DFT results

When a slab cut parallel to the (010) plane of YScInN$_3$ (ca. 7 Å thick, in the ordered crystal's own setting, outermost Y sites occupied by Ga) is calculated with WC, the ionization potential is 4.61 eV.
When the CaMgS$_2$ (11$\bar{2}$0) surface [R$\bar{3}$m] (3.8 Å slab) is calculated with PBEsol, the ionization potential is 5.07 eV.